{"compound": "H interstitial defect in a low-density amorphous InGaZnO4 network (4.75 g cm⁻³)", "system": "168-atom sample no. 6, Fermi level at the conduction band minimum, against ½H2", "method": "HSE06 (relaxed in HSE06)", "remark": "a learned potential made the glass; the activation energy is too high, to judge by measurements", "formation energy of the most stable site plus percolation barrier for migration, charge +1 [eV]": 0.52}